Calculated properties

Crystal & Space group & System & Theory & Remark & Result & lab value \\
\hline
orthorhombic PtIrSi$_2$ (010) surface & Pmc2$_1$ & thickness t = 12.2 Å & LDA & - & electron work function 4.80 eV & - \\
Sn$_2$HfTe$_3$Se$_3$ & - & 2D sheet & r²SCAN & doubtful & electron work function 5.50 eV & - \\
tetragonal Ti$_2$SnBaO$_6$ & I4mm & - & PBE & doubtful & conduction-band effective mass 1.06 m_0 & - \\
wurtzite InSb (11$\bar{2}$0) surface & P6$_3$mc & thickness t = 9.2 Å & PBEsol & - & E$_{vac}$ − E$_{VBM}$ 4.79 eV & InSb (F-43m): ionisation energy 4.8 eV (photoemission threshold) \\
trigonal Nb$_2$CN (11$\bar{2}$0) surface & P3m1 & thickness t = 4.9 Å & PBE & - & electron work function 3.96 eV & - \\
trigonal AlInScN$_3$ & P3m1 & point defect Vac$_{Sc}$ (q = 0), 24-atom supercell & PBEsol & doubtful: the moment doesn't fit the electron count, so bands are partly filled on this k-mesh & total spin moment per cell 1.798 μB; highest spin magnetic moment among all atomic sites 0.221 μB & - \\
cubic Sn$_{13}$Co$_4$La$_3$ & Pm$\bar{3}$n & point defect Zn$_{Sn}$ (12-fold site), sublattice concentration 1/26 & PBEsol & - & substitution energy 0.29 eV & - \\
zinc-blende Sn$_{0.5}$Ge$_{0.5}$ & - & point defect Ga$_{Sn}$, sublattice concentration 1/16 & PBEsol & doubtful & density of states N(E) averaged over approximately E$_F$ ± 0.4 eV 0.117 states/eV per atom & - \\
Hf3Se5Te & P3m1 & - & PBE & - & density of states N(E) averaged over approximately E$_F$ ± 0.4 eV 0.137 states/eV per atom & - \\
orthorhombic ordered Hg$_{0.5}$Zn$_{0.5}$O (110) surface & Cmmm & thickness t = 18.3 Å & PBE+D4 & doubtful: it includes the strain energy of another functional's geometry & surface energy σ 0.42 J m-2 & - \\
3C-SiC (110) surface & - & H-passivated thin film, t = 9.3 Å & HSE06@PBE & - & electron affinity 2.70 eV & - \\
trigonal AlScYN$_3$ (11$\bar{2}$0) surface & P3m1 & thickness t = 6.4 Å & HSE06 & - & calculated direct band gap 2.235 eV & - \\